Calculated properties

Within HISS, ordered Cd0.8Zn0.2S0.2Te0.8 in R3m is found to have a volume of 31.4 A^3/atom.